{"formula": "Ca1 Ge1 Ni4 P2", "sg": "P4/mmm, #123", "xc": "DFT (r2SCAN)", "bulk modulus B0 [GPa]": 139}
{"formula": "I2 O5", "sg": "P2_1/c, #14", "xc": "DFT (r2SCAN)", "bulk modulus B0 [GPa]": 25}
{"formula": "Cu1 Fe1 Hf4 P2", "sg": "Pm, #6", "xc": "DFT (r2SCAN)", "bulk modulus B0 [GPa]": 158}
{"formula": "As1 Ca1 O5 V1", "sg": "P2_1, #4", "xc": "DFT (r2SCAN)", "bulk modulus B0 [GPa]": 83}
{"formula": "Ca5SnSe6", "sg": "C2/m", "xc": "r2SCAN+rVV10", "bulk modulus B0 [GPa]": 54}
{"formula": "S1 Se3 Ti2", "sg": "P-3m1, #164", "xc": "r2SCAN+rVV10", "bulk modulus B0 [GPa]": 37}
{"formula": "Tl2Al2Sb2O7", "sg": "P-3m1", "xc": "DFT (r2SCAN)", "bulk modulus B0 [GPa]": 51}
{"formula": "NiTi6N4", "sg": "Cmcm", "xc": "DFT (r2SCAN)", "bulk modulus B0 [GPa]": 237}